Simulation summary

Calculations on CsPbI2Cl [Pmn2_1] with PBEsol yield a formation energy referenced to the Pnma phases of CsPbI3 and CsPbCl3 of 10.35 meV/atom. Calculations on Sr2CaGa2Ge2 [Immm] with optB88-vdW yield an electronic density of states near the Fermi level (within about 0.2 eV) of 0.287 states/eV per atom. Calculations on a lead-on-antimony substitution in half-Heusler DyPtSb (1 in 8) with PBEsol yield an electronic density of states near the Fermi level (within about 0.4 eV) of 1.825 states/eV per atom, a spin polarization near the Fermi level of -83.01 %, a net spin magnetisation per cell of 39.32 Bohr magnetons and a highest spin magnetic moment among all atomic sites of 4.813 Bohr magnetons. With PBEsol+DMFT, we obtain for O substituting for N (site 3 of 6) in Zr4TiCrN6 [P3m1] (1 in 24) a largest local d moment surviving at long times in the paramagnet of 1.988 Bohr magnetons and a maximum short-time (τ = 0) d-shell moment of 2.491 Bohr magnetons. Calculations on the (11-20) surface of CoPt [R3m] (5.3 Å film) with r2SCAN yield a work function of 4.91 eV. With r2SCAN, we obtain for the (10-10) surface of CoMoAs2 [P6_3/mmc] (14.8 Å film) a nearest-neighbor distance averaged over all atoms of 2.380 Å, a film thickness (nucleus to nucleus) of 14.00 Å and a closest atom–atom distance of 2.274 Å. With r²SCAN+SOC, we obtain for a sodium-on-hafnium substitution (13-fold site) in Hf3TaRu2 [P4/mmm] (1 in 12) an electronic density of states near the Fermi level (within about 0.4 eV) of 0.585 states/eV per atom. Calculations on Ag substituting for Ge in Zr3GeO8 [I-42m] (1 in 4) with HSE06 yield a lattice constant a of 5.035 Å, a c lattice constant of 10.47 Å, a doped-site bond distance d_avg, averaged over the 4 nearest neighbours of 1.972 Å and a change in cell volume per atom of 1.496 %. Calculations on the neutral carbon vacancy in Ge5Si2C [Cm] (32-atom cell) with r²SCAN+SOC yield an electronic density of states near the Fermi level (within about 0.4 eV) of 0.149 states/eV per atom. Calculations on ZrMnGe [Pnma] with PBEsol+SOC yield a net magnetic moment μ of 0.58 μB/atom. Calculations on a free-standing 2D crystal of Mn2NiO8 with PBEsol yield a highest spin magnetic moment among all atomic sites of 1.233 Bohr magnetons. Calculations on TiTaV2Ge2 [P4mm] with r2SCAN yield a lattice constant a of 3.573 Å and a c lattice constant of 7.071 Å. Calculations on ordered Ga0.5Al0.5Se0.5S0.5 [P-3m1] with rVV10 yield an atomic volume of 24.0 Å3/atom. With PBEsol, we obtain for Sc4ZrN4 [I4/m] a B0 of 179 GPa. With r²SCAN+rVV10, we obtain for an antimony-on-ruthenium substitution in RuAl2 [I4/mmm] (1 in 9) (remark: doubtful: it includes the strain energy of another functional's geometry) a substitutional energy of 6.08 eV. With HSE06, we obtain for GeAs2 [C2/m] an electronic density of states near the Fermi level (within about 0.4 eV) of 0.378 states/eV per atom and a ΔE_mix vs. R-3m Ge and R-3m As of -32.91 meV/atom. With PBEsol, we obtain for neutral antisite rhodium on the tungsten sublattice in WRh7 [Fm-3m] (32-atom cell) an electronic density of states near the Fermi level (within about 0.4 eV) of 1.181 states/eV per atom. With HSE12s, we obtain for the (10-11) surface of Nb10Ge7 [P-31m] (8.4 Å film) (remark: doubtful: it includes the strain energy of another functional's geometry) an E_surf of 2.01 J/m². Calculations on Nb2O5 [C2/m] with PBEsol+SOC (remark: doubtful: a label or description may not fit the structure that was computed) yield a me* of 0.72 m0. As measured, Nb2O5 (phase not stated) has an electron mass of 3 m_e (density-of-states). Calculations on Ti2Au2C [R-3m] with PBEsol yield a B0 of 169 GPa. Calculations on the (110) surface of RuB [I4_1md] (7.0 Å film) with WC yield an electronic density of states near the Fermi level (within about 0.2 eV) of 0.801 states/eV per atom. Calculations on ZrS2 [Fd-3m] with r2SCAN yield a lattice constant a of 10.46 Å, a density of 3.606 g/cm3, a nearest-neighbor distance averaged over all atoms of 2.571 Å and an average distance between S and its 3 nearest neighbours of 2.571 Å. Experimentally, ZrS2 (C6 (CdI2 type), P-3m1) has a density of 3.87 g/cm³ (298 K). With PBEsol, we obtain for the neutral silver vacancy in Na2AgSbBr6 [R3] (40-atom cell, from the pure elements) a formation enthalpy of 0.56 eV. With r2SCAN, we obtain for ordered Hf0.5Ti0.5VSe4 [C2/m] an electronic density of states near the Fermi level (within about 0.4 eV) of 0.402 states/eV per atom, a spin polarization near the Fermi level of 66.15 % and a highest spin magnetic moment among all atomic sites of 1.422 Bohr magnetons. With PBEsol, we obtain for a neutral Si-on-Pd antisite (5-fold site) in La2Pd3AlSi4 [P-4m2] (30-atom cell) an electronic density of states near the Fermi level (within about 0.4 eV) of 0.316 states/eV per atom. Calculations on a tantalum-on-niobium substitution (site 1 of 2) in Nb4ZnAlC2 [P-6m2] (1 in 16) with r²SCAN+SOC yield a substitutional energy of 0.01 eV. With HSE06, we obtain for a zinc-on-gold substitution in Sr2AuGe3 [Fmmm] (1 in 4) a substitutional energy of 0.94 eV. With WC, we obtain for the (100) surface of Zr2Ag3 [P4/nmm] (7.0 Å film) an electronic density of states near the Fermi level (within about 0.2 eV) of 1.021 states/eV per atom. With PBEsol, we obtain for the (100) surface of MoIr4Cu3Al4 [C2] (12.2 Å film) a theoretical bandgap energy of 0.00 eV. Calculations on a silver-on-copper substitution in PdCuSn4 [Fmmm] (1 in 4) with LDA yield an electronic density of states near the Fermi level (within about 0.4 eV) of 0.406 states/eV per atom. With MACE-MPA-0 (machine-learned potential), we obtain for CaPtGeSi2 [I4mm] a B0 of 95 GPa. Calculations on a tantalum-on-molybdenum substitution in wolframite-type MgMoO4 (1 in 4) with SOGGA yield a substitutional energy of -0.59 eV.